Calculated properties

adsorbed atomic B on Si-terminated TaSi₂(101̄2) / rev-vdW-DF2 / shortest bond from adsorbate B to surface Si 1.97 Å / shortest bond from adsorbate B to surface Ta 2.44 Å